DFT results

According to r2SCAN+U, Li4 O10 V5 (space group P-1) has a total magnetic moment per atom of 0.0 Bohr magnetons per atom.

At the r2SCAN+rVV10 level, Zn2(BO3)(OH) (space group P21) shows a ρ_calc of 3.86 g cm⁻³, a formation energy with respect to competing phases of 26 meV per atom and a cohesive energy Ec of 4.78 eV atom⁻¹.

At the r2SCAN meta-GGA level, Sb1 Te3 Th4 (space group P4/mmm) shows a ΔHf of -1.2 eV atom⁻¹.

At the optB86b-vdW level, C2 Y3 (space group P-3m1) shows a calculated band gap Eg of 0.0 eV.

According to G0W0@r2SCAN, Ca4 O5 Sr1 (space group C2/m) has a quasi-particle gap from single-shot GW of 6.28 eV.

At the r2SCAN meta-GGA level, the Be interstitial in Fe1 Ge3 Mn2 (space group Cmmm) (remark: with one Mn atom pushed out of its site) shows a relaxation volume of one Be interstitial of 1.2 Å3.

According to the study of doping limits (r2SCAN+rVV10, against HSE06's band edges), In1 S1 (space group P63/mmc) has a p-type doping limit above the VBM of 0.12 eV and an n-type doping limit below the conduction band minimum of -0.76 eV.

At the r2SCAN meta-GGA level, Dy3Ni4Si4 (space group Immm) (remark: 4f moments left out) shows a total magnetic moment per atom of 0.0 Bohr magnetons per atom.